Computed values

According to r2SCAN+D3(BJ), MgS(10-10) surface (P6_3mc) (t_film = 10.4 Å) has a conduction band minimum below the vacuum level of 3.58 eV.
According to r2SCAN+SOC, germanium replacing tin (site 2 of 2) in Sn3Sr9O2 (P-3m1) (sublattice concentration 1/6) has a substitutional energy of 0.72 eV.
According to PET-OMat-S (machine-learned potential), NiSrGeN (P4/nmm) (remark: without LO-TO splitting) has a highest phonon wavenumber at q = 0 (without LO–TO splitting) of 726 cm⁻¹.
At the MACE-MPA-0 (machine-learned potential) level, germanium replacing aluminum in ordered Sc0.25In0.5Al0.25N (R3m) (sublattice concentration 1/4) shows a substitutional energy of 3.31 eV.
At the r²SCAN level, ordered Ta1.5Nb0.5O5 (Pm) shows a ΔEf of -2.96 eV per atom.
According to HSE12s, MnTlCl3 (Pnma) has a computed band gap of 3.73 eV.
According to PBEsol, PdYGe2 (Cmcm) has a volume of 18.9 A^3/atom.
At the PBEsol level, Mo4W5Ta(110) surface (P4/mmm) (t_film = 4.5 Å) shows a surface formation energy of 3.22 J/m².
At the optB86b-vdW level, lead replacing aluminum (next to 6 Al, 4 Cu and 4 Rh) in Al3Cu2Rh (P4/mmm) (sublattice concentration 1/12) shows a density of states within about 0.4 eV of the Fermi energy of 0.352 states/eV per atom.
At the HISS level, a 2D sheet of ZnSn3O4 (Amm2) (1-layer slab) (remark: doubtful) shows an ionisation energy of 5.69 eV.
According to MACE-MPA-0 (machine-learned potential), gadolinium replacing yttrium in ThSi2-type YSi2 (sublattice concentration 1/10) has a substitutional energy of -0.14 eV.
At the rSCAN level, Se substituting for O (site 2 of 2) in Pb3O4 (P42/mbc) (1 in 16) (remark: doubtful: it includes the strain energy of another functional's geometry) shows a substitutional energy of 2.25 eV.